First-principles data

1. ZrKO3 in C2/m, No. 12: r²SCAN-L cell volume per atom 14.5 Å^3/atom